Calculated properties

r2SCAN+rVV10 predicts that an isolated magnesium adatom at an A step on Mg(0001) (remark: this method missed its lab check on barriers; the saddle is unconfirmed) has an ES barrier for descent by hopping, E_saddle(step) − E_saddle(terrace) of 0.139 eV and an Ehrlich–Schwöbel barrier via atomic exchange (saddle-point energy at the step minus that on the terrace) of -0.014 eV.